* Ba3In2Sn2 in Immm: DFT-r2SCAN ε$_{2}$ at 0.5 eV excluding the intraband (Drude) term 4.8, ε$_{2}$ at 0.75 eV excluding the intraband (Drude) term 8.6, ε$_{2}$ at 1 eV excluding the intraband (Drude) term 12, ε$_{2}$ at 1.25 eV excluding the intraband (Drude) term 13, ε$_{2}$ at 1.5 eV excluding the intraband (Drude) term 13, ε$_{2}$ at 2 eV excluding the intraband (Drude) term 17
* TiPdPt14 in P4/mmm: DFT-r2SCAN ε$_{2}$ at 3 eV excluding the intraband (Drude) term 12, ε$_{2}$ at 5 eV excluding the intraband (Drude) term 5.4
* YScNiRu in F$\bar{4}$3m, cubic: DFT-r2SCAN ε$_{2}$ at 0.5 eV excluding the intraband (Drude) term 89, ε$_{2}$ at 0.75 eV excluding the intraband (Drude) term 65, ε$_{2}$ at 1 eV excluding the intraband (Drude) term 47, ε$_{2}$ at 1.25 eV excluding the intraband (Drude) term 26, ε$_{2}$ at 1.5 eV excluding the intraband (Drude) term 16, ε$_{2}$ at 2 eV excluding the intraband (Drude) term 11
* HfTa$_{4}$Mn$_{5}$ in P4/mmm, tetragonal: DFT-r2SCAN ε$_{2}$ at 0.5 eV excluding the intraband (Drude) term 17, ε$_{2}$ at 0.75 eV excluding the intraband (Drude) term 13, ε$_{2}$ at 1 eV excluding the intraband (Drude) term 12, ε$_{2}$ at 1.25 eV excluding the intraband (Drude) term 13, ε$_{2}$ at 1.5 eV excluding the intraband (Drude) term 20, ε$_{2}$ at 2 eV excluding the intraband (Drude) term 34
* BaPdAuBi2 in P21/m: r²SCAN+rVV10 ε$_{2}$ at 3 eV excluding the intraband (Drude) term 9.4, ε$_{2}$ at 5 eV excluding the intraband (Drude) term 7.6
* Ba2Pt4Ga3Si in P-4m2: DFT-r2SCAN ε$_{2}$ at 3 eV excluding the intraband (Drude) term 7.9, ε$_{2}$ at 5 eV excluding the intraband (Drude) term 5.9
* Zr6MoAg in I4/mmm: DFT-r2SCAN ε$_{2}$ at 0.5 eV excluding the intraband (Drude) term 85, ε$_{2}$ at 0.75 eV excluding the intraband (Drude) term 62, ε$_{2}$ at 1 eV excluding the intraband (Drude) term 45, ε$_{2}$ at 1.25 eV excluding the intraband (Drude) term 35, ε$_{2}$ at 1.5 eV excluding the intraband (Drude) term 33, ε$_{2}$ at 2 eV excluding the intraband (Drude) term 25
* La$_{3}$RuAl$_{3}$Si$_{2}$ in P$\bar{6}$2m, hexagonal: DFT-r2SCAN ε$_{2}$ at 3 eV excluding the intraband (Drude) term 22, ε$_{2}$ at 5 eV excluding the intraband (Drude) term 7.9
* Y$_{2}$MgAu$_{3}$Al$_{4}$ in P$\bar{4}$m2, tetragonal: DFT-r2SCAN ε$_{2}$ at 3 eV excluding the intraband (Drude) term 11, ε$_{2}$ at 5 eV excluding the intraband (Drude) term 6.3
* W$_{2}$Co$_{3}$P in P6$_{3}$/mmc, hexagonal: DFT-r2SCAN ε$_{2}$ at 3 eV excluding the intraband (Drude) term 22, ε$_{2}$ at 5 eV excluding the intraband (Drude) term 12
* Zr$_{2}$Ru$_{5}$B$_{2}$Sb in P4/mbm, tetragonal: DFT-r2SCAN ε$_{2}$ at 3 eV excluding the intraband (Drude) term 23, ε$_{2}$ at 5 eV excluding the intraband (Drude) term 15
* La$_{2}$Pt$_{4}$GaGe$_{3}$ in P$\bar{4}$m2, tetragonal: DFT-r2SCAN ε$_{2}$ at 0.5 eV excluding the intraband (Drude) term 71, ε$_{2}$ at 0.75 eV excluding the intraband (Drude) term 49, ε$_{2}$ at 1 eV excluding the intraband (Drude) term 32, ε$_{2}$ at 1.25 eV excluding the intraband (Drude) term 22, ε$_{2}$ at 1.5 eV excluding the intraband (Drude) term 18, ε$_{2}$ at 2 eV excluding the intraband (Drude) term 11
* CaLa$_{2}$Ag$_{2}$Al$_{7}$ in R$\bar{3}$m, rhombohedral: DFT-r2SCAN ε$_{2}$ at 3 eV excluding the intraband (Drude) term 15, ε$_{2}$ at 5 eV excluding the intraband (Drude) term 6.3
* CuAg$_{2}$Zn in P4mm, tetragonal: DFT-r2SCAN ε$_{2}$ at 3 eV excluding the intraband (Drude) term 3.2, ε$_{2}$ at 5 eV excluding the intraband (Drude) term 4.0
* germanium phosphide in P$\bar{3}$m1, trigonal: r²SCAN+rVV10 ε$_{2}$ at 3 eV excluding the intraband (Drude) term 23, ε$_{2}$ at 5 eV excluding the intraband (Drude) term 14
* CaAu2Al2 in P4/nmm: DFT-r2SCAN ε$_{2}$ at 3 eV excluding the intraband (Drude) term 5.6, ε$_{2}$ at 5 eV excluding the intraband (Drude) term 5.3
* Ga2GeTe4 in I-42m: r²SCAN+rVV10 ε$_{2}$ at 3 eV excluding the intraband (Drude) term 12, ε$_{2}$ at 5 eV excluding the intraband (Drude) term 10
* SrCu$_{8}$P$_{4}$ in I4/m, tetragonal: DFT-r2SCAN ε$_{2}$ at 3 eV excluding the intraband (Drude) term 14, ε$_{2}$ at 5 eV excluding the intraband (Drude) term 6.8
* Sr$_{2}$CaAg$_{2}$ in P4/mbm, tetragonal: DFT-r2SCAN ε$_{2}$ at 0.5 eV excluding the intraband (Drude) term 73, ε$_{2}$ at 0.75 eV excluding the intraband (Drude) term 53, ε$_{2}$ at 1 eV excluding the intraband (Drude) term 38, ε$_{2}$ at 1.25 eV excluding the intraband (Drude) term 24, ε$_{2}$ at 1.5 eV excluding the intraband (Drude) term 15, ε$_{2}$ at 2 eV excluding the intraband (Drude) term 6.2
* ScRuAl2 in P21/m: DFT-r2SCAN ε$_{2}$ at 3 eV excluding the intraband (Drude) term 16, ε$_{2}$ at 5 eV excluding the intraband (Drude) term 7.7
* YSc$_{3}$Pd$_{2}$ in Pmc2$_{1}$, orthorhombic: DFT-r2SCAN ε$_{2}$ at 3 eV excluding the intraband (Drude) term 9.6, ε$_{2}$ at 5 eV excluding the intraband (Drude) term 8.7
* Mg2Ga6Al in Amm2: DFT-r2SCAN ε$_{2}$ at 0.5 eV excluding the intraband (Drude) term 293, ε$_{2}$ at 0.75 eV excluding the intraband (Drude) term 183, ε$_{2}$ at 1 eV excluding the intraband (Drude) term 113, ε$_{2}$ at 1.25 eV excluding the intraband (Drude) term 85, ε$_{2}$ at 1.5 eV excluding the intraband (Drude) term 53, ε$_{2}$ at 2 eV excluding the intraband (Drude) term 24
* Rh$_{2}$FeAl in P4/mmm, tetragonal: DFT-r2SCAN ε$_{2}$ at 3 eV excluding the intraband (Drude) term 20, ε$_{2}$ at 5 eV excluding the intraband (Drude) term 6.8
* CaAg$_{2}$Au in Cmcm, orthorhombic: DFT-r2SCAN ε$_{2}$ at 0.5 eV excluding the intraband (Drude) term 52, ε$_{2}$ at 0.75 eV excluding the intraband (Drude) term 53, ε$_{2}$ at 1 eV excluding the intraband (Drude) term 32, ε$_{2}$ at 1.25 eV excluding the intraband (Drude) term 33, ε$_{2}$ at 1.5 eV excluding the intraband (Drude) term 26, ε$_{2}$ at 2 eV excluding the intraband (Drude) term 14
* Hf$_{6}$Zn$_{5}$Ga in Immm, orthorhombic: DFT-r2SCAN ε$_{2}$ at 0.5 eV excluding the intraband (Drude) term 31, ε$_{2}$ at 0.75 eV excluding the intraband (Drude) term 28, ε$_{2}$ at 1 eV excluding the intraband (Drude) term 23, ε$_{2}$ at 1.25 eV excluding the intraband (Drude) term 22, ε$_{2}$ at 1.5 eV excluding the intraband (Drude) term 27, ε$_{2}$ at 2 eV excluding the intraband (Drude) term 28
* Mg$_{2}$SnBi in P4/mmm, tetragonal: r²SCAN+rVV10 ε$_{2}$ at 3 eV excluding the intraband (Drude) term 10, ε$_{2}$ at 5 eV excluding the intraband (Drude) term 3.5
* LaSc$_{4}$In$_{5}$ in P4/mmm, tetragonal: DFT-r2SCAN ε$_{2}$ at 0.5 eV excluding the intraband (Drude) term 43, ε$_{2}$ at 0.75 eV excluding the intraband (Drude) term 54, ε$_{2}$ at 1 eV excluding the intraband (Drude) term 40, ε$_{2}$ at 1.25 eV excluding the intraband (Drude) term 37, ε$_{2}$ at 1.5 eV excluding the intraband (Drude) term 28, ε$_{2}$ at 2 eV excluding the intraband (Drude) term 21
* Li$_{4}$RhH$_{4}$ in I4/m, tetragonal: DFT-r2SCAN ε$_{2}$ at 3 eV excluding the intraband (Drude) term 2.2, ε$_{2}$ at 5 eV excluding the intraband (Drude) term 2.6
* IrAl$_{5}$ in I4/mcm, tetragonal: DFT-r2SCAN ε$_{2}$ at 3 eV excluding the intraband (Drude) term 21, ε$_{2}$ at 5 eV excluding the intraband (Drude) term 11
* VSiP in C2/m: DFT-r2SCAN ε$_{2}$ at 0.5 eV excluding the intraband (Drude) term 5.2, ε$_{2}$ at 0.75 eV excluding the intraband (Drude) term 6.9, ε$_{2}$ at 1 eV excluding the intraband (Drude) term 13, ε$_{2}$ at 1.25 eV excluding the intraband (Drude) term 17, ε$_{2}$ at 1.5 eV excluding the intraband (Drude) term 27, ε$_{2}$ at 2 eV excluding the intraband (Drude) term 28
* ordered RbAlSn$_{0.5}$Si$_{0.5}$ in P4mm, tetragonal: DFT-r2SCAN ε$_{2}$ at 0.5 eV excluding the intraband (Drude) term 1.4, ε$_{2}$ at 0.75 eV excluding the intraband (Drude) term 2.9, ε$_{2}$ at 1 eV excluding the intraband (Drude) term 4.1, ε$_{2}$ at 1.25 eV excluding the intraband (Drude) term 5.6, ε$_{2}$ at 1.5 eV excluding the intraband (Drude) term 6.0, ε$_{2}$ at 2 eV excluding the intraband (Drude) term 7.5
* La3CoSn7 in Amm2: DFT-r2SCAN ε$_{2}$ at 0.5 eV excluding the intraband (Drude) term 64, ε$_{2}$ at 0.75 eV excluding the intraband (Drude) term 43, ε$_{2}$ at 1 eV excluding the intraband (Drude) term 36, ε$_{2}$ at 1.25 eV excluding the intraband (Drude) term 33, ε$_{2}$ at 1.5 eV excluding the intraband (Drude) term 30, ε$_{2}$ at 2 eV excluding the intraband (Drude) term 24